First-principles data

Crystal	Space group	Case	Functional	Remark	Result	observed
AgNb14O36	Immm	-	r2SCAN meta-GGA	-	electrons per atom (filled shells, Ag 4d) 9.6; band centre from the Fermi level (filled shells, Ag 4d) -2.60 eV; electrons per atom (filled shells, Nb 4d) 2.5; band centre from the Fermi level (filled shells, Nb 4d) -3.76 eV; electrons per atom (filled shells, O 2p) 4.8; band centre from the Fermi level (filled shells, O 2p) -2.51 eV	-
Yb4Ru7Sb6	Im-3m	-	r2SCAN meta-GGA	metallic, and in good metals electrons carry most of the heat	bulk over shear modulus 1.65; longitudinal sound speed 4.75 km/s; transverse sound speed 2.75 km/s; mean sound speed 3.05 km/s; Debye temperature 340 K; minimum lattice thermal conductivity 0.80 W/(m K)	-
C9H8MnO8	P-1	-	r2SCAN+rVV10	-	mean Bader charge (Mn) 1.62 e; mean Bader charge (H) 0.44 e; mean Bader charge (C) 0.56 e; mean Bader charge (O) -1.28 e	-
YFe4B	P6/mmm	-	r2SCAN meta-GGA	-	resistivity times mean free path along worst axis 24.6 ×10⁻¹⁶ Ω m²; spin polarisation of current 54 %	-
TaFeRhPt	Pmmm	-	r2SCAN meta-GGA	-	magnetisation 0.39 T; spin polarisation at Fermi level -69 %	-
CaNiAsN	P4/nmm	-	r2SCAN meta-GGA	-	states at the Fermi level per eV per atom of its element (Ca 3d) 0.077; states at the Fermi level per eV per atom of its element (Ni 3d) 0.54; states at the Fermi level per eV per atom of its element (As 4s) 0.028; states at the Fermi level per eV per atom of its element (As 4p) 0.28; states at the Fermi level per eV per atom of its element (N 2p) 0.16	-
Pa3IBr7	P3m1	-	r2SCAN+rVV10	-	effective density of valence states at 300 K 1.3e+20 per cm³; distance to the next valence band of its spin 2.83 eV; distance to the valence top of the other spin 0.13 eV	-
CaIrInGa	Cmc2_1	-	r2SCAN meta-GGA	-	states at the Fermi level per eV per atom of its element (Ca 3d) 0.30; states at the Fermi level per eV per atom of its element (Ir 5d) 0.50; states at the Fermi level per eV per atom of its element (In 5s) 0.057; states at the Fermi level per eV per atom of its element (In 5p) 0.48; states at the Fermi level per eV per atom of its element (Ga 4s) 0.057; states at the Fermi level per eV per atom of its element (Ga 4p) 0.45	-
β-silicon carbide	-	-	HSE06 hybrid DFT	-	computed least direct gap 5.72 eV; computed band gap with spin-orbit coupling 2.23 eV	smallest direct gap = 6.0 eV (3C, 298 K), band gap = 2.39 eV (3C)
Ra2PuO2(PO4)2	C2/m	-	r2SCAN meta-GGA	-	mean electron mass 7.80 electron masses	-
Cu18Ga	R-3	-	r2SCAN meta-GGA	-	permittivity at 633 nm (ε1) -11; permittivity at 633 nm (ε2) 7.2	-
NbPd15Sn4	P4/mmm	-	r2SCAN meta-GGA	-	unscreened plasma energy of free electrons 1.97 eV; least unscreened plasma energy over polarisations 1.36 eV; plasmonic quality −ε1/ε2 at 633 nm 0.19; sunlight absorbed by an opaque piece 36 %; daylight through a 10 nm film 15 %; width of hyperbolic range 0.00 eV	-
Sc2IrPdGa4	Amm2	-	r2SCAN meta-GGA	-	nearest neighbours (Ir–Ga) 2.54 Å; nearest neighbours (Pd–Ga) 2.54 Å; nearest neighbours (Sc–Ir) 2.80 Å; nearest neighbours (Sc–Pd) 2.80 Å	-
NbRu2Pd	P4/mmm	-	r2SCAN meta-GGA	-	unscreened plasma energy of free electrons 6.28 eV; least unscreened plasma energy over polarisations 5.89 eV; lowest plasmon 9.82 eV; sunlight absorbed by an opaque piece 33 %; daylight through a 10 nm film 8 %; width of hyperbolic range 0.00 eV	-
FrRb2I3	P-3m1	-	r2SCAN+rVV10 shifted to the HSE06 gap	-	refractive index at 589 nm (across c) 1.74; refractive index at 589 nm (along c) 1.75	-
Pd3GaSn2	Cmcm	-	r2SCAN meta-GGA	-	electrons per atom (filled shells, Pd 4d) 9.3; band centre from the Fermi level (filled shells, Pd 4d) -3.55 eV; electrons per atom (filled shells, Ga 4s) 1.3; band centre from the Fermi level (filled shells, Ga 4s) -6.48 eV; electrons per atom (filled shells, Ga 4p) 1.9; band centre from the Fermi level (filled shells, Ga 4p) -3.38 eV	-
AuSc6O12	R-3	-	r2SCAN meta-GGA	-	states at Fermi level with spin-orbit coupling 0.40 per eV per atom	-
ZnBe3O4	I-42m	-	r2SCAN meta-GGA	-	mean Bader charge (Zn) 1.27 e; mean Bader charge (Be) 1.76 e; mean Bader charge (O) -1.64 e	-
CaGaNpCl6	P-31c	-	r2SCAN+U	-	electrons per atom (filled shells, Ga 4s) 2.0; band centre from the valence band top (filled shells, Ga 4s) -3.25 eV; electrons per atom (filled shells, Ga 4p) 0.7; electrons per atom (filled shells, Np 6d) 1.6; electrons per atom (filled shells, Np 5f) 4.2; band centre from the valence band top (filled shells, Np 5f) -0.23 eV	-
C5H5Br2N	Pca21	-	r2SCAN+rVV10	-	electrons per atom (filled shells, Br 4p) 5.3; band centre from the valence band top (filled shells, Br 4p) -1.32 eV	-
SrMn2S4	Fdd2	-	r2SCAN meta-GGA	-	largest spin moment within a sphere 3.57 μB; mean spin splitting in the top 1 eV of filled states 0.037 eV; mean spin splitting in the bottom 1 eV of empty states 0.027 eV; best other order less best altermagnet 6.6 meV per magnetic atom	-
SrCo(PO4)2	C2/m	-	r2SCAN+U	-	elastic constant (C11) 142 GPa; elastic constant (C12) 56.6 GPa; elastic constant (C13) 29.9 GPa; elastic constant (C22) 261 GPa; elastic constant (C23) 67.2 GPa; elastic constant (C33) 140 GPa	-
GdMnSi	P4/nmm	-	r2SCAN meta-GGA	-	plasma frequency 1.49 eV; rms Fermi velocity 2.07 ×10⁵ m/s; resistivity times mean free path 50.8 ×10⁻¹⁶ Ω m²; lowest plasma frequency 1.42 eV; highest plasma frequency 1.52 eV; resistivity times mean free path along best axis 49.1 ×10⁻¹⁶ Ω m²	-
AuScSnSeS2	Cmcm	119Sn nuclear gamma resonance (NGR) spectrum	r2SCAN meta-GGA	-	isomer shift against CaSnO3 or SnO2 (Sn) 3.31 mm/s; quadrupole splitting (Sn) -1.49 mm/s; field gradient Vzz (Sn) 17.5 ×10²¹ V/m²; field gradient's asymmetry (Sn) 0.41	-